HSE06 run on Sb substituting for As at the Pt(001)/GaAs(001) interface, 1.56×10¹⁴ per cm² (remark: an idealized interface; the same calculation in r2SCAN failed its lab check on Si and Ge) finished: E_seg (relative to bulk GaAs) = -0.36 eV
HSE06 run on P in place of As at the interface of Pd(001) on GaAs(001), 1.56×10¹⁴ per cm² (remark: an idealized interface; the same calculation in r2SCAN failed its lab check on Si and Ge) finished: E_seg (relative to bulk GaAs) = -0.03 eV
r2SCAN run on Pd substituting for Co at the type-B CoSi2(111)/Si(111) interface, 0.65×10¹⁴ per cm² (remark: the contact is strongly strained; an idealized interface; this method failed its lab check) finished: E_seg (relative to bulk CoSi2) = 0.52 eV
r2SCAN run on yttrium substitution for cobalt at the seven-fold CoSi2(001)/Si(001) interface, 1.69×10¹⁴ per cm² (remark: another sort of site lies lower; the contact is strongly strained; a lone dopant may differ; an idealized interface; this method failed its lab check) finished: E_seg (relative to bulk CoSi2) = -4.44 eV
r2SCAN run on H interstitial at the Y3Si5(0001)/Si(111) interface, 0.65×10¹⁴ per cm² (remark: an idealized interface; this method failed its lab check) finished: solute segregation energy ΔE_seg referenced to a bulk-like site in Si = -2.53 eV, E_seg (relative to bulk Y3Si5) = -0.59 eV, change in electron barrier height upon doping = 0.00 eV
r2SCAN run on Zn in place of Ga at the interface of ErAs(001) on GaAs(001), ending in As, 1.56×10¹⁴ per cm² (remark: an idealized interface; this method failed its lab check on Si and Ge) finished: E_seg (relative to bulk GaAs) = -0.06 eV
r2SCAN run on NiGe(001)/Ge(001) junction with Ti replacing Ni at the interface, 1.03×10¹⁴ per cm² (remark: the contact is strongly strained; an idealized interface; this method failed its lab check) finished: E_seg (relative to bulk NiGe) = -1.18 eV
r2SCAN run on Cu as an interstitial at the interface of In0.5Ga0.5As on InP(001), 0.72×10¹⁴ per cm² finished: E_seg (relative to bulk InP) = -0.03 eV, E_seg (relative to bulk In0.5Ga0.5As) = -0.02 eV
r2SCAN run on Te_Si substitutional impurity at the MoSi2(110)∥Si(001) interface, 0.56×10¹⁴ per cm² (remark: the reference site may not be converged; an idealized interface; this method failed its lab check) finished: solute segregation energy ΔE_seg referenced to a bulk-like site in Si = -2.13 eV, E_seg (relative to bulk MoSi2) = -3.10 eV
r2SCAN run on C in place of Si at the interface of ZrSi2(010) on Si(001), 1.69×10¹⁴ per cm² (remark: another sort of site lies lower; the contact is strongly strained; a lone dopant may differ; an idealized interface; this method failed its lab check) finished: solute segregation energy ΔE_seg referenced to a bulk-like site in Si = -0.25 eV, E_seg (relative to bulk ZrSi2) = -1.37 eV, dopant energy difference (ZrSi2 interior minus Si interior) = 1.12 eV
HSE06 run on As in place of Ge or Si at the interface of Si0.75Ge0.25 on Si(110), 1.19×10¹⁴ per cm² (remark: the alloy is an ordered stand-in) finished: solute segregation energy ΔE_seg referenced to a bulk-like site in Si = -0.03 eV, E_seg (relative to bulk Si0.75Ge0.25) = 0.02 eV, dopant energy difference (Si0.75Ge0.25 interior minus Si interior) = -0.05 eV
r2SCAN run on Zn substituting for Ge or Si at the Ge/Si(110) heterointerface, 0.8×10¹⁴ per cm² finished: solute segregation energy ΔE_seg referenced to a bulk-like site in Si = -0.89 eV, solute segregation energy ΔE_seg referenced to a bulk-like site in Ge = 0.10 eV
r2SCAN run on Si substituting for Ge at the interface between GeO2 and the Ge(001) substrate, 0.78×10¹⁴ per cm² (remark: an idealized interface; this method failed its lab check) finished: solute segregation energy ΔE_seg referenced to a bulk-like site in Ge = -3.84 eV, electron potential energy step due to the dopant, GeO2 side minus Ge side = 0.00 eV
r2SCAN run on Li_i at the Si0.5Ge0.5/Si(110) heterointerface, 0.6×10¹⁴ per cm² (remark: the alloy is an ordered stand-in) finished: solute segregation energy ΔE_seg referenced to a bulk-like site in Si = -0.12 eV, E_seg (relative to bulk Si0.5Ge0.5) = 0.02 eV
r2SCAN run on selenium replacing silicon at the interface of C54 TiSi2(311) on Si(111), 0.43×10¹⁴ per cm² (remark: the contact is strongly strained; an idealized interface; this method failed its lab check) finished: solute segregation energy ΔE_seg referenced to a bulk-like site in Si = -2.06 eV, energy change on moving the dopant from bulk C54-phase TiSi2 to the interface = -0.54 eV
HSE06 run on NiAl(001)/GaAs(001) interface with Mg substituted for Ga, 1.56×10¹⁴ per cm² (remark: the reference site may not be converged; a lone dopant may differ; an idealized interface; the same calculation in r2SCAN failed its lab check on Si and Ge) finished: E_seg (relative to bulk GaAs) = -1.11 eV
r2SCAN run on Cu_i at the AlAs/GaAs(001) heterointerface, 1.56×10¹⁴ per cm² finished: E_seg (relative to bulk GaAs) = -0.16 eV, E_seg (relative to bulk AlAs) = 0.00 eV, energy change on moving the impurity from the interior of GaAs to the interior of AlAs = -0.17 eV
HSE06 run on Si in place of Ge at the interface of Al(001) on Ge(001), 1.55×10¹⁴ per cm² (remark: an idealized interface; the same calculation in r2SCAN failed its lab check) finished: solute segregation energy ΔE_seg referenced to a bulk-like site in Ge = 0.02 eV, change in electron barrier height upon doping = 0.00 eV
r2SCAN run on N replacing As at the interface between In0.25Ga0.75As and the GaAs(001) substrate, 1.56×10¹⁴ per cm² finished: E_seg (relative to bulk GaAs) = -0.17 eV, E_seg (relative to bulk In0.25Ga0.75As) = 0.00 eV, energy change on moving the impurity from the interior of GaAs to the interior of In0.25Ga0.75As = -0.17 eV, change in the band offsets of In0.25Ga0.75As relative to GaAs = 0.04 eV
HSE06 run on Cu_i at the SiO2/Si0.75Ge0.25(001) heterointerface, 1.66×10¹⁴ per cm² (remark: a nearly equal site gives another shift; an idealized interface; this method failed its lab check) finished: E_seg (relative to bulk Si0.75Ge0.25) = 0.10 eV
r2SCAN run on Si in place of Ga at the interface of TiN(111) on GaN(10-10), 3.03×10¹⁴ per cm² (remark: another sort of site lies lower; the reference site may not be converged; a lone dopant may differ; an idealized interface; this method failed its lab check on Si and Ge) finished: E_seg (relative to bulk GaN) = -2.14 eV
r2SCAN run on NiSi2(110) contact to Si(110) with germanium substituted for silicon at the interface, 0.8×10¹⁴ per cm² (remark: an idealized interface; this method failed its lab check) finished: solute segregation energy ΔE_seg referenced to a bulk-like site in Si = -0.02 eV, E_seg (relative to bulk NiSi2) = -0.45 eV, change in electron barrier height upon doping = 0.00 eV
r2SCAN run on NiSi2(110)/Si(110) junction with Sc replacing Ni at the interface, 0.8×10¹⁴ per cm² (remark: another sort of site lies lower; an idealized interface; this method failed its lab check) finished: E_seg (relative to bulk NiSi2) = -1.29 eV, change in electron barrier height upon doping = -0.05 eV
r2SCAN run on Cl as an interstitial at the interface of NiSi0.5Ge0.5(010) on Si0.5Ge0.5(001), 0.81×10¹⁴ per cm² (remark: an idealized interface; this method failed its lab check) finished: E_seg (relative to bulk Si0.5Ge0.5) = -1.45 eV, E_seg (relative to bulk NiSi0.5Ge0.5) = -2.89 eV, change in electron barrier height upon doping = -0.08 eV